Simulation summary

α-Mg$_2$C$_3$, gallium-on-magnesium substitution (GaMg), on 1 of 12 sublattice sites by PBEsol+D3(BJ) -> computed widest gap near the Fermi level 1.245 eV, computed gap between filled and empty levels 0.000 eV